| Crystal | Case | Method | Remark | Energy relative to the polar orthorhombic Pca2_1 film [meV per formula unit] |
|---|---|---|---|---|
| tetragonal (P42/nmc) Hf0.5Zr0.5O2 with Ba on 3.12% of the cation sites and compensating vacancies on 1.56% of the O sites | clamped to the polar phase's (001) plane at +1% biaxial strain, in its own lowest orientation, one quasi-random Zr16Hf15BaO63 cell | HSE06 on r2SCAN+rVV10 geometries | the same calculation in r2SCAN+rVV10 missed its lab check; the tetragonal cell is distorted, and is tetragonal only on average | 54.2 |